DD-r2SCANH predicts that neutral C_N in HgRb2C4N4 in #141 (44-atom host supercell) (remark: doubtful) has a calculated largest gap near EF of 5.612 eV.
BLYP predicts that N_C in Ti2MgC in #166 (1 of 7 replaced) (remark: doubtful: it includes the strain energy of another functional's geometry) has a substitution energy of -1.44 eV.
DFT (r2SCAN) gives a (110) film of VFeGa (about 10 Å thick, with Zn for the outermost Ga) (remark: doubtful) a near-Fermi-level density of states (DOS, window half-width ≈ 0.2 eV) of 0.637 states/eV per atom, a spin polarisation in the vicinity of the Fermi level of -6.15 % and a maximum site-projected spin moment of 2.438 Bohr magnetons.
DFT-PBEsol gives the (010) surface of CuPS in Pnma (5.3 Å film) an ionization potential of 4.98 eV.
Hartree-Fock gives AlSiO3 in #162 a C44 of 76.41 GPa, a VRH Poisson's ratio of 0.248, a vL (polycrystal) of 10.26 km/s, a polycrystalline transverse sound velocity of 5.940 km/s and a Debye characteristic temperature from elastic data of 892.9 K.
hybrid DFT (HSE06) predicts that Se_Cl in InBaLiCl6 in #149 (5.56% Se doping) has a calculated HOMO-LUMO gap of 2.003 eV, a net spin magnetisation per cell of 1 Bohr magnetons and a maximum site-projected spin moment of 0.658 Bohr magnetons.
SCAN+rVV10 gives a neutral Te vacancy (3-fold site) in Cr4AlTe8 in F-43m (26-atom cell) a near-Fermi-level density of states (DOS, window half-width ≈ 0.4 eV) of 0.225 states/eV per atom, a spin polarisation in the vicinity of the Fermi level of 74.30 %, a net spin magnetisation per cell of 24 Bohr magnetons and a maximum site-projected spin moment of 3.578 Bohr magnetons.
hybrid DFT (HSE06) gives Zn_Al (site 3 of 4) in Al4PAs3 in #31 (1 of 16 replaced) a calculated largest gap near EF of 1.983 eV and a calculated HOMO-LUMO gap of 0.000 eV.
DFT-PBEsol predicts that a (11-20) film of TiAuAl (about 9 Å thick, with In for the outermost Al) has a mean nearest-neighbour distance of 2.663 Å, a z_max − z_min of the atomic positions of 7.548 Å and a substituent–host NN distance in the slab of 2.773 Å.
hybrid DFT (HSE06) predicts that a neutral Au interstitial in rock-salt InAs in Fm-3m (32-atom cell) has a near-Fermi-level density of states (DOS, window half-width ≈ 0.4 eV) of 0.393 states/eV per atom.
DFT-PBEsol gives Ir_Rh in a sheet of RhSbS3 (1 of 8 replaced) an ionization potential of 4.99 eV.
DFT (r2SCAN) predicts that neutral S_Te (next to 4 Cd) in Cd5PbS3Te3 in #8 (36-atom host supercell) has a calculated largest gap near EF of 1.281 eV and a calculated HOMO-LUMO gap of 1.281 eV.
HSE06@PBE gives the (10-10) facet of CdPbSe2 in #186 (3.7 Å thin film) an electron affinity χ of 3.64 eV.
vdW-DF-C09 predicts that the (11-20) facet of AlBaLiF6 in #149 (5.1 Å thin film) has an ionization potential of 7.87 eV.
TPSSh predicts that monazite-type calcium selenate in #14 has a calculated largest gap near EF of 5.255 eV and a calculated HOMO-LUMO gap of 5.255 eV.
DFT-PBEsol predicts that the (10-10) facet of Sn6AuPt2 in #162 (17.3 Å thin film) has a near-Fermi-level density of states (DOS, window half-width ≈ 0.2 eV) of 0.455 states/eV per atom.
DFT (r2SCAN) gives Al substituting for Ni (site 3 of 3) in NbNi7 in P-6m2 (1 in 21) a lattice constant a of 5.054 Å, a c-axis length of 4.121 Å, a mean distance between the dopant and its 12 nearest neighbours of 2.550 Å and a relative change in mean atomic volume of 1.288 %.
HSE12s predicts that the (11-20) facet of SnInTi4C2 in #187 (7.8 Å thin film) has a workfunction of 3.51 eV.
hybrid DFT (HSE06) predicts that Ag2GeS2Te in #44 has an atomic volume of 25.6 Å^3/atom.
hybrid DFT (HSE06) predicts that the (110) facet of PtCuSb in #216 (6.4 Å thin film) has a near-Fermi-level density of states (DOS, window half-width ≈ 0.2 eV) of 0.289 states/eV per atom.
DFT (LDA) gives Ti4GeSb7 in Pm a near-Fermi-level density of states (DOS, window half-width ≈ 0.4 eV) of 0.417 states/eV per atom.
SevenNet-l3i5 (machine-learned potential) gives vanadium on the Mo site (site 2 of 3) in Mo3TaSe6Te2 in #156 (1 of 9 replaced) (remark: doubtful: it includes the strain energy of another functional's geometry) a substitution energy of -0.24 eV.
HISS gives the (100) facet of Au5Ta in #12 (17.9 Å thin film) a near-Fermi-level density of states (DOS, window half-width ≈ 0.2 eV) of 0.342 states/eV per atom.
DFT (r2SCAN) predicts that the (11-20) surface of MnHgSe2 in R-3m (5.0 Å film) has a near-Fermi-level density of states (DOS, window half-width ≈ 0.2 eV) of 0.311 states/eV per atom, a spin polarisation in the vicinity of the Fermi level of 90.52 % and a maximum site-projected spin moment of 3.742 Bohr magnetons.
DFT-PBEsol predicts that the (001) facet of neptunium dodecaboride in #225 (7.4 Å thin film) has a workfunction of 5.17 eV.
hybrid DFT (HSE06) gives the (11-20) facet of Sn3In3Au3Pd in #156 (8.9 Å thin film) a workfunction of 4.33 eV.
DFT (r2SCAN) predicts that a neutral Mg vacancy (next to 10 Mg and 2 Y) in Mg14YMn in P-6m2 (32-atom cell, from the pure elements) (remark: doubtful: it includes the strain energy of another functional's geometry) has a formation energy E_f of 0.85 eV.
r2SCAN+rVV10 gives Re_Sr in strontium tin oxide in #74 (1 of 8 replaced) (remark: doubtful: the moment doesn't fit the electron count, so bands are partly filled on this k-mesh) a net spin magnetisation per cell of 3.957 Bohr magnetons and a maximum site-projected spin moment of 2.229 Bohr magnetons.
DFT (r2SCAN) gives the (001) facet of CdTl2GeSe4 in #121 (13.4 Å thin film) an electron affinity χ of 5.43 eV.
WC gives Al_Ga in GaCa4P in #123 (25% Al doping) a near-Fermi-level density of states (DOS, window half-width ≈ 0.4 eV) of 0.493 states/eV per atom.
DFT-PBEsol predicts that half-Heusler RhHfAs has a bulk elastic modulus of 167 GPa.
hybrid DFT (HSE06) gives Cl substituting for F in FrRhF6 in R-3 (1 in 18) (remark: doubtful: the cells may differ in a second way, such as a distortion that only some of them made, so their differences needn't come from the stated change) a calculated largest gap near EF of 2.134 eV and a calculated HOMO-LUMO gap of 1.677 eV.